Simulation summary

[r2SCAN+rVV10] Ti5Al2C3(0001) on aluminum nitride (0001)A: shortest distance across = 1.98 Å, interface dipole = -0.699 eV
[r2SCAN+rVV10] ZrPtGe(001) on sodium yttrium sulfide (0001): shortest distance across = 2.54 Å, interface dipole = 3.23 eV
[r2SCAN+rVV10] F-43m ZrCoBi(110) on Pn-3m Cu2O(110): shortest distance across = 2.13 Å, interface dipole = 0.483 eV
[r2SCAN+rVV10] P63/mmc Ti(0001) on I41/amd YPO4(110): shortest distance across = 2.19 Å, interface dipole = 1.43 eV